DFT results

Within r2SCAN molecular dynamics, the recoil ejection of F from the surface of surface of amorphous HfO2, initially bare, with 0.8 HF per nm² added (individual trajectory of fluorine recoiling perpendicularly outward from 0.21 Å below the slab's highest atom, initial kinetic energy 7.94 eV, 1 F–Hf bond to the surface, 0 K, 1.19 nm² cell) (remark: the fragment may still share charge with the slab where its flight was stopped; a learned potential made the glass) is found to have a F height change z(6.2 fs) − z(0) of 0.54 Å, a F height change z(13.25 fs) − z(0) of 1.07 Å, a F height change z(19.95 fs) − z(0) of 1.51 Å, a F height change z(28.84 fs) − z(0) of 2.03 Å, a F height change z(37.84 fs) − z(0) of 2.51 Å and a F height change z(48.34 fs) − z(0) of 3.02 Å.

Within r2SCAN molecular dynamics, the recoil ejection of F from the surface of fluorinated bixbyite In2O3(111), with 3.4 bridging F per nm² (kick along the outward normal to the F atom, which has 2 F-In bonds to the surface and is outermost, 1.78 nm² cell at 0 K, one trajectory after a recoil of 5.29 eV) (remark: the fragment may still share charge with the slab where its flight was stopped) is found to have a F height change z(7.51 fs) − z(0) of 0.54 Å, a F height change z(15.91 fs) − z(0) of 1.07 Å, a F height change z(24.12 fs) − z(0) of 1.51 Å, a F height change z(35.95 fs) − z(0) of 2.04 Å, a F height change z(50 fs) − z(0) of 2.57 Å and a F height change z(63.13 fs) − z(0) of 3.01 Å.

The recoil ejection of F from the surface of (110)-oriented aluminum with 17.8 × 10¹⁴ fluorine atoms/cm² added to its bare surface (0.90 nm² slab at 0 K, outermost F with 2 bonds to substrate Al, launched at 10.02 eV along the outward normal, single run) was studied in r2SCAN molecular dynamics (remark: the fragment may still share charge with the slab where its flight was stopped), where its F height change z(5.48 fs) − z(0) equals 0.54 Å, its F height change z(11.65 fs) − z(0) equals 1.07 Å, its F height change z(17.64 fs) − z(0) equals 1.51 Å, its F height change z(26.08 fs) − z(0) equals 2.05 Å, its F height change z(36.04 fs) − z(0) equals 2.58 Å and its F height change z(45.6 fs) − z(0) equals 3.02 Å.

Within r2SCAN molecular dynamics, the recoil ejection of F from the surface of α-cristobalite SiO2(101) with 4.9 F per nm² (kick 50° from the outward normal at a random open azimuth to the F atom, which has 1 F-Si bond to the surface and is outermost, 1.63 nm² cell at 0 K, one trajectory after a recoil of 8.901 eV) is found to have a F height change z(10.42 fs) − z(0) of 0.54 Å, a F height change z(26.93 fs) − z(0) of 1.03 Å, a F height change z(54.54 fs) − z(0) of 1.54 Å, a F height change z(78.94 fs) − z(0) of 2.00 Å and a F height change z(106.19 fs) − z(0) of 2.54 Å.